Simulation summary

monoclinic ordered BiSbS1.5Te0.75Se0.75 (Pm) was studied in HSE03 (remark: doubtful: it includes the strain energy of another functional's geometry), where its mixing enthalpy with respect to Cm Bi2Sb2S3Se3 and Cm Bi2Sb2S3Te3 equals 9.194 meV/atom.
monoclinic ordered BiSbS1.5Te0.5Se (Pm) was studied in PBE+D3, where its mixing enthalpy with respect to Cm Bi2Sb2S3Se3 and Cm Bi2Sb2S3Te3 equals 14.01 meV/atom.